Computed values

* K2TiCl4 (C2/c): r²SCAN+U (remark: the magnetic order is undecided) magnetic moment per atom 0.00 μ_B/atom
* V7Si (I4/mmm): DFT-r2SCAN magnetic moment per atom 0.00 μ_B/atom